According to DFT-r2SCAN, Au₅Zn [Cmmm, #65] (face: (1 3 1), rich: Au) has a γ_(131) (most stable termination, Au-rich limit) of 0.83 J/m².